Na2Sn2S3 (I213) was studied in r²SCAN+rVV10, where its ΔEf equals -0.8 eV atom⁻¹.
Ba3 N3 Tl1 (P63/m) was studied in hybrid DFT (HSE06), where its computed direct band gap equals 1.26 eV.